Computed values

| Compound | Space group | Case | Method | Remark | Result |
|---|---|---|---|---|---|
| KCuVN2 | P-4m2 | -1.5% biaxial strain in the (001) plane, other dimensions held | PBEsol | doubtful | spin polarisation near the Fermi level 8.21 %; largest spin moment on one atom 0.634 μB |
| Ba<sub>2</sub>Mn<sub>3</sub>As<sub>2</sub>O<sub>2</sub> | I-4m2 | -1% uniaxial strain along [110] | PBE | doubtful | spin polarisation near the Fermi level -44.77 % |
| LaCo<sub>5</sub> | P6/mmm | on the lattice of LaPt5 | AM05 | - | spin polarisation near the Fermi level -82.97 %; largest spin moment on one atom 1.723 μB |
| RuAg | Cmmm | - | PBEsol | doubtful | spin polarisation near the Fermi level 3.52 % |